DFT results

| formula | symmetry | case | experiment | method | remark | electron affinity [eV] |
|---|---|---|---|---|---|---|
| NaAgO(110) surface | I4/mmm, no. 139 | 6.6 Å film | - | PBEsol | - | 2.43 |
| β-Mn2V2O7 | C2/m | (110) surface, 5.1 Å film | Mn2V2O7 (phase not stated): electron affinity = 3.9 eV (intrinsically n-doped film, UPS and optical gap) | PBE | - | 4.87 |
| In2GaAlAs4 | Cm | (010) surface, 4.2 Å film | - | PBE | - | 3.59 |
| CdHgS2(11-20) surface | P3m1, no. 156 | 4.2 Å film | - | PBEsol | - | 4.00 |
| Bi3SbSeSTe4 | - | ultrathin sheet | - | HSEsol | doubtful | 4.39 |
| GeSiO4(001) surface | P2_1/c, no. 14 | 9.4 Å film | - | PBEsol | - | 4.73 |
| Sc2Sb2Se3STe2 | - | ultrathin sheet | - | PBE | doubtful | 4.66 |
| Sb2Se2Te | R3m | sheet, 2 layers | - | rev-vdW-DF2 | doubtful | 5.35 |
| WMoSe4 | C2/m, no. 12 | ultrathin sheet, 3 layers | - | PBE+D3(BJ) | - | 3.93 |
| SiO2(010) surface | Cc, no. 9 | 13.2 Å film | SiO2 (amorphous): electron affinity = 0.9 eV (298 K) | PBE | - | 4.99 |
| MnHgSeTe | P3m1 | (11-20) surface, 8.8 Å film | - | HSE06 | not the ground state; doubtful: this k-mesh is coarse for a metal | 4.21 |
| YSc2InN4(100) surface | I-4m2, no. 119 | 7.0 Å film | - | PBE | - | 2.95 |
| CdTe | - | (110)-oriented film, about 14 Å thick, with S for the outermost Te | - | PBEsol | - | 4.53 |
| Zn2SiO4(010) surface | Pbam, no. 55 | 9.4 Å film | - | r²SCAN | - | 3.16 |
| Ga5AlN6(10-10) surface | P31m, no. 157 | 9.5 Å film | - | PBEsol | - | 3.94 |
| NaBiS2 | - | (11-20)-oriented film, about 8 Å thick ({110} on the underlying cubic axes), with Y for the outermost Bi | - | PBEsol | - | 2.36 |